| Formula | Functional | Remark | ΔrH(298 K) [eV] |
|---|---|---|---|
| net deposition reaction WCl5 (g) + 5⁄2 H2O (g) -> W (s) + 5⁄4 O2 (g) + 5 HCl (g) | CCSD(T) with measured sublimation enthalpies | - | 6.17 |
| reaction Ru(CH3)Cp(CO)2(g) + 2 HCHO(g) → Ru(s) + 3 C2H2(g) + 4 CO(g) + 3 H2(g) | ωB97M(2) with measured sublimation enthalpies | the same calculation in ωB97M-V missed its lab check | 7.46 |